Computed values

Formula & Case & Method & Remark & Initial-state oxygen 1s core-electron binding energy minus its mean value in the film without defects [eV] & Initial-state O 1s core-level binding energy shift relative to the same atom in the defect-free structure [eV] \\
\hline
amorphous In-Ga-Zn-O (In:Ga:Zn = 2:3:1) & O atom (bonded to 2 Ga and 2 Zn; 2.81 Å from the defect) at an O vacancy with one H 5.5 Å away (charge +1; as H on metal; the missing O was bonded to 1 In and 2 Ga; the metals nearest to the vacant site are Ga at 1.8 Å, Ga at 2.1 Å, In at 2.3 Å, Ga at 2.8 Å and Ga at 3.3 Å) & r2SCAN & not checked against measurements; a learned potential made the glass; without the cell's charged background, about 0.2 eV higher per unit of positive charge; with the core hole its sign may differ & 0.77 & 0.22 \\
amorphous indium-gallium oxide (2:1 In:Ga) & O atom (bonded to 3 In and 1 Ga; 2.61 Å from the defect) at interstitial H (charge +1; as a hydroxyl; nearest metals In at 2.5 Å, In at 2.6 Å, In at 2.7 Å, In at 2.7 Å and Ga at 3.2 Å) & r2SCAN & not checked against measurements; a learned potential made the glass; without the cell's charged background, about 0.2 eV higher per unit of positive charge; with the core hole its sign may differ & 0.37 & -0.16 \\
amorphous indium-gallium oxide (1:5 In:Ga) & O atom (bonded to 1 In and 2 Ga; 3.87 Å from the defect) at an O vacancy holding one H (charge -1; as H on metal; the missing O was bonded to 1 In and 2 Ga; nearest metals Ga at 1.7 Å, In at 1.8 Å, Ga at 2.2 Å, Ga at 3.2 Å and Ga at 3.3 Å) & r2SCAN & not checked against measurements; a learned potential made the glass; metals trap two of the electrons, and in HSE06 such forms are almost never as stable as charge +1; without the cell's charged background, about 0.2 eV higher per unit of positive charge; with the core hole its sign may differ & -0.56 & -0.28 \\
amorphous In-Ga-Zn-O (In:Ga:Zn = 4:1:1) & O atom (bonded to 1 In, 1 Ga and 1 Zn; 3.92 Å from the defect) at interstitial H (charge +1; as a hydroxyl; nearest metals Zn at 2.4 Å, Zn at 2.5 Å, In at 2.6 Å, Ga at 2.6 Å and Ga at 2.8 Å) & r2SCAN & not checked against measurements; a learned potential made the glass; without the cell's charged background, about 0.2 eV higher per unit of positive charge; with the core hole its sign may differ & 0.11 & 0.07 \\